UCu4Al8 (I4/mmm): theory against experiment

Lattice constant c
- expt.: 5.104 Å (CeMn4Al8 type)
- calculated, DFT-PBEsol: 5.062 Å

Density
- expt.: 5.89 g/cm³ (CeMn4Al8 type, pycnometry)
- calculated, DFT-r2SCAN: 6 g/cm³
- calculated, DFT-PBEsol: 6.078 g/cm³

Lattice constant a
- expt.: 8.763 Å (CeMn4Al8 type)
- calculated, DFT-PBEsol: 8.742 Å